Calculated properties

Experimentally, Cu2O (Pn-3m) has a band gap of 2.1 eV (direct). When cuprite copper(I) oxide is calculated with r2SCAN, the calculated band gap is 0.77 eV. When Al₄NPAs₂ (Cm) (under biaxial strain of +3% in the (001) plane) is calculated with MACE-MPA-0 (machine-learned potential), the E(ε) − E(0) is 11.00 meV per atom and the average in-plane stress (tensile positive) is 3.079 GPa. When In₃GaSe₃S (P3m1) (under biaxial strain of -1.5% in the (0001) plane) is calculated with PBE+D3(BJ), the a is 3.867 Å, the unit-cell parameter c is 16.60 Å, the calculated density is 5.279 g/cm³, the ⟨d_NN⟩ is 2.572 Å, the min. S–1NN distance is 2.531 Å and the first-shell S bond distance (max.) is 2.531 Å. We ran PBE on Ga₃AlO₆ (Cm) (uniaxially strained by -1.5% along [001]) and found that its a is 12.40 Å, its lattice constant b is 3.038 Å, its unit-cell parameter c is 5.751 Å, its calculated density is 5.235 g/cm³, its ⟨d_NN⟩ is 1.874 Å and its min. O–1NN distance is 1.846 Å. When K2Te (Fm-3m) is calculated with PET-MAD-S 1.6+D3(BJ) (machine-learned potential) (remark: without LO-TO splitting), the highest phonon wavenumber at q = 0 (without LO–TO splitting) is 117 cm^-1. We ran PBE on a sheet of MnBi2S4 and found that its calculated band gap is 0.90 eV. We ran PBE+U on Li₂CuCoO₃ (P4₂/mnm) and found that its a is 8.777 Å and its unit-cell parameter c is 3.736 Å. We ran HSE06@PBE on SnCdTe2 (R3m) (+3% shear strain between [1-100] and [11-20]) (remark: doubtful: the step to a band edge, which was taken from another method's bands, may not hold here) and found that its calculated minimum direct band gap is 0.332 eV. When magnesium hexafluorozirconate (Fm-3m) (at 20 gigapascals) is calculated with PBE, the volume is 13.7 Å³/atom. We ran WC on GaSb (I-4m2) and found that its density of states N(E) averaged over approximately E_F ± 0.2 eV is 0.394 states/eV per atom and its mean carrier speed at the Fermi energy is 11.88 10⁵ m/s. When Cd₆SSe₄Te (P3m1) is calculated with PBEsol, the calculated density is 5.556 g/cm³, the ⟨d_NN⟩ is 2.625 Å, the a is 4.324 Å, the unit-cell parameter c is 21.23 Å and the average nearest-neighbor distance at the 4-coordinate Cd site is 2.652 Å. When manganese(II) sulfide (R-3m) is calculated with RPBE, the magnetic moment is 0.00 μB/atom. We ran HSE06@PBE on Ge₃Si₃N₈ (Pm) and found that its calculated minimum direct band gap is 4.661 eV. When MgV₄O₈ (F-43m) is calculated with revPBE, the density of states N(E) averaged over approximately E_F ± 0.4 eV is 0.484 states/eV per atom, the spin polarization near E_F is 61.37 % and the largest atomic spin magnetic moment is 1.065 μB. When AgInOTe (P3m1) (fixed AgInOSe cell) is calculated with LDA (remark: doubtful), the mean carrier speed at the Fermi energy is 4.576 10⁵ m/s. When InAlPSb (Pmm2) is calculated with r2SCAN, the E_form is -0.33 eV per atom.